Compound	Symmetry	System	Method	Result
monoclinic Co4GeSi3	Pm, monoclinic	-	PBEsol	density of electronic states g(E) within roughly 0.4 eV on either side of the Fermi level 0.567 states/eV per atom; spin polarization around the Fermi energy -8.13 %; maximum spin magnetic moment on a single atom 0.211 Bohr magnetons
Sc3Al	P63/mmc	Y substituting for Sc, 16.7% Y	r2SCAN	density of electronic states g(E) within roughly 0.4 eV on either side of the Fermi level 1.231 states/eV per atom
Ca2AsP5	Cm	-	PBEsol	density of electronic states g(E) within roughly 0.4 eV on either side of the Fermi level 0.096 states/eV per atom; alloy formation enthalpy from the C2/m parent compounds CaAs3 and CaP3 22.70 meV per atom
Ta2Si	I4/mcm	Sn substituting for Si, 25% Sn	PBEsol	density of electronic states g(E) within roughly 0.4 eV on either side of the Fermi level 0.596 states/eV per atom